Simulation summary

InP (indium monophosphide), Sr replacing In (SrIn), q = -1, n_def = 1 × 10²⁰ cm⁻³, no scattering by free carriers by PBEsol (partly with r2SCAN force constants) + T-matrix and Boltzmann transport (remark: the same calculation in r2SCAN missed its lab check on dopants that give free carriers; the defect's scattering is probably a little low) -> reduction in lattice thermal conductivity at 300 K 67 %, defect-induced thermal resistivity at 300 K 39 m K/kW
tetragonal TiAl (titanium monoaluminide) (space group P4/mmm), free-standing 0.56 nm diameter [100] nanowire, indices of the four-atom cell, 6 atoms per repeat, Al3Ti3 by PBEsol on rescaled r2SCAN geometries (remark: this method missed its lab check on elements' work functions) -> Φ 3.72 eV
gas-phase reaction AlH(CH3)2 + CH3CH2OH → Al(CH3CH2O)(CH3)2 + H2 by ωB97X-D3(BJ) -> Al–H bond distance (reacting bond, first reactant) 1.59 Å, Mayer bond order of the reacting Al-H bond in the first reactant 0.94, atomic charge of Al in the first reactant from Hirshfeld population analysis 0.55 e, length of the reacting H–O bond in the second reactant 0.96 Å, BO_Mayer(H–O) of the reacting bond in reactant 2 0.98
hydrogenated amorphous SiC with 42 atomic percent hydrogen (simulated as Si40C44H60), reaction Si-CH3 + HBr → Si-Br + CH4 of one molecule with one Si-CH3 bond, at one 1.87 Å bond picked for a low transition state, with the attacked Si bonded to 1 H and 3 C, and the leaving C to 3 H and 1 Si at angles of 107°, 112° and 114° to the bond, in the product by r2SCAN+rVV10 (remark: the glass is a bond-switching model) -> d(Si–Br) between the attacked atom and the Br from the molecule 2.26 Å
ScAl (space group Pm-3m), Mn migration by the vacancy mechanism, on Al's site, paired with a vacancy of Al, rich limits set by the pure elements or spontaneous vacancies, ignoring other compounds by RPBE on r2SCAN geometries (remark: the same calculation in r2SCAN missed its lab check; the whole cell distorts, so it may depend on the cell's size; an upper bound; diffusion in real samples may be far faster) -> activation energy of diffusion with equilibrium vacancies, Sc-rich 2.82 eV, activation energy of diffusion with equilibrium vacancies, Al-rich 3.69 eV
cubic Al2Sc (space group Fd-3m), free-standing 2.84 nm thick (111) film, atomic layers: 25, termination: Al on Sc (both faces), unrelaxed first interlayer spacing: 1.64 Å, temperature: 300 K, current direction: [1-21] by PBEsol on rescaled r2SCAN geometries (remark: not checked against measurements) -> Sharvin conductance per unit width 15.3 G₀/nm, conductance per unit cross-section in the ballistic limit 0.420 ×10¹⁵ S/m², conductance per unit cross section relative to bulk in the ballistic limit 0.768, bulk-normalized conductivity (CRTA, same τ as bulk) 0.633
W (space group Pm-3n), C migration by the interstitial mechanism by PBEsol on rescaled r2SCAN geometries (remark: the same calculation in r2SCAN missed its lab check on diffusivities) -> migration barrier for 3D diffusion without ZPE correction 0.80 eV, migration energy Em for three-dimensional diffusion including r2SCAN ZPE 0.78 eV
association complex formed by TiH2Cl2 and BH3 in the gas phase before they exchange ligands to yield TiH3Cl and BH2Cl, calculated as a singlet by PBE0-D3(BJ)//ωB97X-D3(BJ) (remark: not checked against measurements) -> enthalpy change from the free reactants at 298 K -238.7 kJ mol⁻¹
amorphous In-Ga-Zn-O (In:Ga:Zn = 5:1:6), hydroxyl's O at interstitial H (charge -1; with two electrons trapped on metals) by LAK ΔSCF on r2SCAN geometries (remark: a learned potential made the glass; most sites may ionize in a larger cell; some sites aren't minima in HSE06; most sites include a lasting rearrangement of the glass; most sites are probably less stable than at charge +1) -> 1σ width of the O 1s core-level shift (CLS) distribution for 31 sites 0.53 eV
a-In-Ga-O (cation ratio In:Ga = 2:1), O atom (bonded to 2 In and 1 Ga; 3.79 Å from the defect) at interstitial H (charge -1; as H on metal; nearest metals Ga at 1.6 Å, In at 2.3 Å, In at 2.9 Å, In at 3.5 Å and In at 3.6 Å) by HSE06 on r2SCAN geometries (remark: such values missed their lab check; a learned potential made the glass; usually not the lowest form at this charge; includes a lasting rearrangement of the glass) -> C_Q(¹⁷O) 5.61 MHz
Al2O3 on Ga-terminated GaSb(001), O atom (bonded to 1 Al at 1.71 Å and 2 Ga at 1.97 to 2.03 Å; 0.4 Å into the GaSb from the interface) in a stack by HSE06 ΔSCF (remark: atoms' shifts narrowly missed their lab check; one small model of the interface; includes this model's interface dipole) -> O 1s core-electron binding energy shift (ΔCEBE), with the a-Al2O3 interior average set to zero -2.05 eV
hexagonal lanthanum sesquioxide (space group P-3m1), Hf replacing La complexed with Si replacing La (HfLa–SiLa), defect charge of +2 by DFT-r2SCAN -> Bader partial charge q on one oxygen atom lying 0.9 Å from the defect center -1.53 e, Bader partial charge q on one oxygen atom lying 2.1 Å from the defect center -1.55 e, mean QTAIM charge q(O) of 2 atoms 2.5 Å from the centre of the defect -1.37 e, 2-atom average QTAIM charge for the lower-valued of 2 kinds of O site 2.9 Å from the defect centre -1.55 e, 2-atom average QTAIM charge for the higher-valued of 2 kinds of O site 2.9 Å from the defect centre -1.41 e, mean QTAIM charge q(La) of 2 atoms 3.2 Å from the centre of the defect 2.10 e
monoclinic Al7BN8 (space group Cm), Ru interstitial (Ru_i), atomically ordered alloy by DD-RSH-CAM (remark: a lower state may be missing; less sure for a partly filled d or f shell; this method missed its lab check) -> transition level ε(0/−1) measured from the VBM 4.06 eV, transition level ε(0/−1) measured down from the CBM 1.83 eV
4H-carborundum, Rh replacing Si (RhSi), 4H polytype, charge 0, spin 1/2, on the hexagonal site of Si, about Cs symmetry, nucleus: C with 4 Si at 1.88 to 1.89 Å, 4.77 Å from the atom with the most spin, mean of 2 alike by DFT-HSE06 -> A_iso(¹³C) 11.1 MHz, ¹³C anisotropic hyperfine parameter b (A∥ = a + 2b) 1.38 MHz, spin-up minus spin-down electron count in the atom's Voronoi cell 0.014 electrons, s contribution to the site's PAW-sphere spin magnetisation 0.002 electrons, spin-up minus spin-down p occupation in the atom's PAW sphere 0.007 electrons
a bilayer of H-WSTe (S-W-Te from the bottom) sliding from AbA BaB to AbA CbC stacking, sites lettered from the bottom, anions in capitals by r2SCAN+rVV10 (remark: not checked against measurements; rough, as the gap is nearly or fully closed) -> peak shear stress between the layers on leaving the AbA BaB registry 599 MPa
theta-aluminum(III) oxide, Al-site vacancy complexed with a H interstitial (V_Al–H_i), charge -1, spin 1/2, on the Al site with 4 O at a mean 1.77 Å, about Cs symmetry, nucleus: Al with 6 O at 1.87 to 1.97 Å, part of the defect, 3.56 Å from the atom with the most spin by PBEsol on HSE06 geometries (remark: the isotropic part lacks core polarization) -> isotropic ²⁷Al HFCC -3.03 MHz, ²⁷Al anisotropic hyperfine constant b (A∥ = a + 2b) 0.35 MHz